Calculated properties

When InGa3AlP3As2 (C222) is calculated with DFT-HSE06, the energy of mixing ΔE_mix (reference states: In4AlP3As2 and Ga4AlP3As2, both in space group I-4m2) is 10.61 meV per atom.
We ran r2SCAN+SOC on bismuth at the antimony position in HfTiSb (P4/nmm) (substituted fraction x = 1/8) and found that its energy of substitution is 1.29 eV.
We ran SevenNet-0 (machine-learned potential) on FeCu4Pd4 (I4/mmm) and found that its incompressibility is 136 GPa.
We ran DFT-r2SCAN on a (001) film of BaCaSn (about 10 Å thick) and found that its EA is 1.91 eV.
When lithium at the palladium position in B20 PdAl (substituted fraction x = 1/16) is calculated with DFT-PBEsol, the D(E) averaged from about 0.4 eV below to about 0.4 eV above EF is 0.231 states/eV per atom.
We ran DFT (LDA) on Ti6GaC (R-3) (remark: doubtful: it includes the strain energy of another functional's geometry) and found that its heat of formation is -0.36 eV atom⁻¹.
We ran r2SCAN+SOC on Pt2Pd3Cu (110) (P4/mmm) (5.8 Å thick film) (remark: doubtful: it includes the strain energy of another functional's geometry) and found that its surface energy γ is 1.87 J/m².
When In3BP4 (Pmm2) is calculated with DFT-PBEsol, the volume is 21.2 A^3/atom.
We ran DFT-HSE06 on Ti5In2Sn (I4/mmm) and found that its D(E) averaged from about 0.2 eV below to about 0.2 eV above EF is 0.647 states/eV per atom.
When mercury at the gallium position in Sc3NiGa2Al3 (P31m) (substituted fraction x = 1/6) is calculated with DFT-PBEsol, the D(E) averaged from about 0.4 eV below to about 0.4 eV above EF is 0.368 states/eV per atom.
We ran DFT-PBEsol on Co4Ni2Pt3Cu (Cm) and found that its average distance from Ni to its 12 nearest neighbors is 2.593 angstrom and its average distance from Pt to its 12 nearest neighbors is 2.619 angstrom.
When a neutral As vacancy in Nb4AlC2As (P-6m2) (32-atom cell) is calculated with DFT-PBEsol, the D(E) averaged from about 0.4 eV below to about 0.4 eV above EF is 0.410 states/eV per atom.